DFT results

formula & case & theory & result \\
\hline
gaseous PCl2(SH)⁺ & doublet, cation of: dichloro(sulfanyl)phosphine & ωB97X-D3(BJ) & P(center)–Cl(ligand) distance 1.957 Å; P-S internuclear distance 2.027 Å; chlorine–phosphorus–chlorine angle 111 degrees; smallest Cl–P–S bond angle 107 degrees; widest angle at phosphorus between P–Cl and P–S bonds 114 degrees \\
gaseous PCl2(hmds) & hmds: bis(trimethylsilyl)amido & PBE0-D3(BJ) & P-Cl internuclear separation (center-ligand) 2.095 Å; P-N internuclear separation (center-ligand) 1.660 Å; intrinsic atomic orbital partial charge on the central phosphorus 0.81 e; Bader charge of the central P atom 1.79 e \\